Simulation summary

In the lab, CsBa2I5 (P21/c) shows a density of 4.8 g/cm³. Calculations on the cesium barium iodide CsBa2I5 (#14) with r2SCAN+rVV10 yield a theoretical density of 4.80 g/cc, a signed distance to the hull of all other phases (positive above) of -18 meV/atom and an atomization energy per atom of 3.58 eV atom⁻¹.
With PBE, we obtain for Ti7B10N2 (#166) a theoretical density of 4.69 g/cc, a signed distance to the hull of all other phases (positive above) of 11 meV/atom, an atomization energy per atom of 6.98 eV atom⁻¹ and a total DOS at the Fermi energy of 0.16 per eV per atom.
Calculations on the barium lutetium telluride BaLu2Te4 (#12) with r2SCAN+rVV10 yield a theoretical density of 6.35 g/cc and an atomization energy per atom of 4.76 eV atom⁻¹.
Calculations on the tantalum carbide Ta3C2 (#63) with r2SCAN yield a theoretical density of 15.12 g/cc, an atomization energy per atom of 8.33 eV atom⁻¹ and a total DOS at the Fermi energy of 0.377 per eV per atom.
Calculations on the calcium manganese platinum oxide CaMn2PtO6 (#65) with r2SCAN+U yield a theoretical density of 6.72 g/cc and a total DOS at the Fermi energy of 0.178 per eV per atom.
Calculations on LiNiPO4·3H2O (P3) with r2SCAN+U+rVV10 yield a theoretical density of 2.83 g/cc.
With r2SCAN, we obtain for Cs2NiF5 (P4/mmm) a theoretical density of 4.18 g/cc, a signed distance to the hull of all other phases (positive above) of -24 meV/atom and an atomization energy per atom of 3.91 eV atom⁻¹.
Calculations on NiPd2Hg (P4/mmm) with r2SCAN yield a theoretical density of 12.87 g/cc, an atomization energy per atom of 3.40 eV atom⁻¹ and a total DOS at the Fermi energy of 0.672 per eV per atom.
With PBE, we obtain for K3BiSe3 (R3m) a theoretical density of 3.33 g/cc and an atomization energy per atom of 2.75 eV atom⁻¹.
Calculations on FeB2O3F2 (#13) with r2SCAN+U yield a theoretical density of 3.51 g/cc and a signed distance to the hull of all other phases (positive above) of 86 meV/atom.
Calculations on WI2Br2 (#65) with r2SCAN+U+rVV10 yield a theoretical density of 5.98 g/cc and a signed distance to the hull of all other phases (positive above) of 84 meV/atom.
Calculations on the barium uranium gold silicide BaUAu4Si4 (#123) with PBE yield a theoretical density of 10.55 g/cc, a signed distance to the hull of all other phases (positive above) of 83 meV/atom, an atomization energy per atom of 4.20 eV atom⁻¹ and a total DOS at the Fermi energy of 0.77 per eV per atom.
Calculations on ScTi2BeC4 (Immm) with r2SCAN yield a theoretical density of 4.21 g/cc, a signed distance to the hull of all other phases (positive above) of 180 meV/atom, an atomization energy per atom of 6.48 eV atom⁻¹ and a total DOS at the Fermi energy of 0.34 per eV per atom.
With PBE, we obtain for LuIrIn5 intermetallic (#123) a theoretical density of 9.63 g/cc, a signed distance to the hull of all other phases (positive above) of -1 meV/atom, an atomization energy per atom of 3.58 eV atom⁻¹ and a total DOS at the Fermi energy of 0.37 per eV per atom.
Calculations on Ir2VGa intermetallic (#139) with r2SCAN yield a theoretical density of 15.17 g/cc, a signed distance to the hull of all other phases (positive above) of 11 meV/atom, an atomization energy per atom of 5.99 eV atom⁻¹ and a total DOS at the Fermi energy of 0.63 per eV per atom.
Calculations on NaCaSb (P-62m) with r2SCAN yield a theoretical density of 3.55 g/cc and an atomization energy per atom of 2.87 eV atom⁻¹.
With PBE, we obtain for the barium copper telluride BaCu2Te2 (#139) a theoretical density of 6.59 g/cc, a signed distance to the hull of all other phases (positive above) of 70 meV/atom and an atomization energy per atom of 3.44 eV atom⁻¹.
With r2SCAN+rVV10, we obtain for the sodium lanthanum antimonide Na3La2Sb3 (#166) a theoretical density of 5.00 g/cc, a signed distance to the hull of all other phases (positive above) of 48 meV/atom and an atomization energy per atom of 3.52 eV atom⁻¹.
With r2SCAN+rVV10, we obtain for Sr(OH)2·H2O (#44) a theoretical density of 3.23 g/cc.
With r2SCAN, we obtain for BaCo2Ga2 intermetallic (#139) a theoretical density of 6.31 g/cc, an atomization energy per atom of 3.54 eV atom⁻¹ and a total DOS at the Fermi energy of 0.143 per eV per atom.
With r2SCAN+U, we obtain for CaNi(SeO3)2 (P21/m) a theoretical density of 4.60 g/cc and a signed distance to the hull of all other phases (positive above) of 36 meV/atom.
With r2SCAN+U, we obtain for Cr2O3(AsO4) (#2) a theoretical density of 3.78 g/cc.
With r2SCAN+U, we obtain for LiMnP2O7 (C2) a theoretical density of 3.35 g/cc and a signed distance to the hull of all other phases (positive above) of -17 meV/atom.
When CaO2H2 (P-3m1) is measured, the cohesive energy is 2097.9 kJ/mol, or 4.3487 eV per atom (298 K, enthalpy of atomisation at 298.15 K). When CaO2H2 (portlandite, P-3m1) is measured, the density is 2.242 g/cm³. Calculations on CaO2H2 (#59) with PBE yield a theoretical density of 2.18 g/cc and an atomization energy per atom of 4.31 eV atom⁻¹.
With r2SCAN, we obtain for orthorhombic calcium ferrate(IV) a theoretical density of 4.54 g/cc, a signed distance to the hull of all other phases (positive above) of -30 meV/atom, an atomization energy per atom of 5.33 eV atom⁻¹ and a total DOS at the Fermi energy of 0.18 per eV per atom.
Calculations on rhombohedral boron monosulfide with r2SCAN+rVV10 yield a theoretical density of 2.59 g/cc, a signed distance to the hull of all other phases (positive above) of -47 meV/atom and an atomization energy per atom of 5.18 eV atom⁻¹.
Calculations on the calcium manganese oxide Ca4MnO5 (#8) with r2SCAN+U yield a theoretical density of 3.55 g/cc and a signed distance to the hull of all other phases (positive above) of 54 meV/atom.
With r2SCAN+rVV10, we obtain for Sr2Cu(OH)6 (P21/c) a theoretical density of 4.06 g/cc, a signed distance to the hull of all other phases (positive above) of 42 meV/atom and an atomization energy per atom of 4.26 eV atom⁻¹.
In the lab, WCl4 (C2/m) shows a density of 4.62 g/cm³ (288 to 298 K) and a cohesive energy of 3.76 eV per atom (heats of formation). Calculations on WCl4 (C2/m) with r2SCAN+rVV10 yield a theoretical density of 4.71 g/cc, a signed distance to the hull of all other phases (positive above) of -28 meV/atom and an atomization energy per atom of 3.84 eV atom⁻¹.
Calculations on PbReO4Cl (#31) with r2SCAN+rVV10 yield a theoretical density of 7.04 g/cc, a signed distance to the hull of all other phases (positive above) of -13 meV/atom and an atomization energy per atom of 5.11 eV atom⁻¹.
With r2SCAN, we obtain for NaNiFeO4 (Pm) a theoretical density of 4.27 g/cc, a signed distance to the hull of all other phases (positive above) of 31 meV/atom, an atomization energy per atom of 4.53 eV atom⁻¹ and a total DOS at the Fermi energy of 0.07 per eV per atom.
With r2SCAN, we obtain for LiSrAlAs2 (P2/m) a theoretical density of 3.95 g/cc, a signed distance to the hull of all other phases (positive above) of -47 meV/atom and an atomization energy per atom of 3.59 eV atom⁻¹.